compound & symmetry & case & functional & remark & result \\
\hline
ordered Hf$_{0.5}$Zr$_{0.5}$O$_2$ & Pc & Y$_\text{Hf}$-H$_\text{i}$ associate, polar orthorhombic phase, Hf and Zr in alternate (001) planes, charge 0, atom: Y with 7 O at 2.15 to 2.34 Å, part of the defect & r²SCAN ΔSCF & such values missed their lab check, which had only other elements & core-level Y 3d binding-energy shift (relative to Y on Hf's site at charge -1) 0.25 eV; initial-state part of the Y 3d shift (relative to Y on Hf's site at charge -1) 0.24 eV; final-state (screening) part of the Y 3d shift (relative to Y on Hf's site at charge -1) 0.01 eV \\
monoclinic HfO2 & P21/c & Lu on Hf's site next to Y on Hf's site, charge 0, atom: Y with 7 O at 2.16 to 3.02 Å, part of the defect & PBEsol ΔSCF on r²SCAN geometries & such values missed their lab check, which had only other elements & core-level Y 3d binding-energy shift (relative to Y on Hf's site at charge -1) 0.51 eV \\